Computed values

We ran r2SCAN+rVV10 on the band of the antisymmetric Hf-Cl stretch of Cl bonded to Hf (mixed with the torsion of OH bonded to Si; one mode per cell) at the reacting site before the step O-HfCl3* + H → O-HfCl2* + HCl (earlier: HfCl4 binds at O-H and loses Cl as HCl) on α-cristobalite SiO2(101) surface with 4.9 single silanol groups per nm² (slab model with a cell area of 1.6 nm²) (remark: less sure, as it couples to atoms that were held) and found that its relative contribution of the named vibration to the band is 63 %.

We ran r2SCAN+rVV10 on the band of the antisymmetric Hf-O stretch of O bonded to three Hf and Mo (mixed with the Hf-O stretch of O bonded to Hf and Mo; Mo-O stretch of O bonded to three Hf and Mo; one mode per cell) at the reacting site before the step O-MoO2Cl* + H2O → O-MoO2(OH)* + HCl (earlier: MoO2Cl2 binds at O-H and loses Cl as HCl) on hydroxylated monoclinic HfO2(-111) slab carrying 2.3 bridging and 2.3 terminal OH groups per square nanometer (slab model with a cell area of 1.3 nm²) (remark: less sure, as it couples to atoms that were held) and found that its relative contribution of the named vibration to the band is 45 %.

When the band of the skeletal bend at CH bonded to two C and Ir (mixed with the bend of CH bonded to two C and Ir; skeletal bend at Ir bonded to two C and 9 Ir; the highest in wavenumber of 4 such; 2 modes per cell) at the reacting site after the step RuCp2 → Ru(C5H5)* + C5H5* on clean (111) surface of iridium (slab model with a cell area of 1.0 nm²) is calculated with r2SCAN+rVV10 (remark: the product may have lower forms), the relative contribution of the named vibration to the band is 50 %.